DFT results

With RPBE ΔSCF on r²SCAN+rVV10 geometries, we obtain for a surface Ti atom (bonded to 5 N, and to I of the adsorbate; 0.1 Å below the adsorbate-free surface's top heavy atom) beside intact adsorbed EtI on bare TiN(100) (coverage 0.86 per nm²) (remark: its lab check passed, but had no case like this) a core-level Ti 2p3/2 binding-energy shift (relative to the substrate's own line) of 0.06 eV. Calculations on a surface Ti atom (bonded to 8 Si, and to C of the adsorbate; level with the adsorbate-free surface's top heavy atom) beside intact adsorbed pyridine on clean C54-TiSi2(001) slab (adsorption density 0.64 nm⁻²) with r²SCAN ΔSCF on r²SCAN+rVV10 geometries (remark: its lab check passed, but had no case like this; the thin slab distorts; the surface is metastable, as it has a lower form) yield a core-level Ti 2p3/2 binding-energy shift (relative to the substrate's own line) of 0.51 eV, an initial-state part of the Ti 2p3/2 shift (relative to the substrate's own line) of 0.87 eV and a final-state (screening) part of the Ti 2p3/2 shift (relative to the substrate's own line) of -0.36 eV. Calculations on a Ti atom (in C6H15O3Ti; bonded to 3 O, and to 2 O of the surface) of the adsorbed product of the step O-Ti(OiPr)3* + H2O → O-Ti(OH)(OiPr)2* + iPrOH (earlier: Ti(OiPr)4 binds at O-H and loses OiPr as iPrOH) on hydroxylated anatase TiO2(001) surface (4.7 terminal OH/nm²) (adsorption density 0.78 nm⁻²) with r²SCAN ΔSCF on r²SCAN+rVV10 geometries (remark: its lab check passed, but had no case like this; the real surface's full reconstruction is left out; the product may have lower forms; less sure for a transition metal in a compound) yield a core-level Ti 2p3/2 binding-energy shift (relative to the substrate's own line) of -0.47 eV, an initial-state part of the Ti 2p3/2 shift (relative to the substrate's own line) of -0.96 eV and a final-state (screening) part of the Ti 2p3/2 shift (relative to the substrate's own line) of 0.49 eV.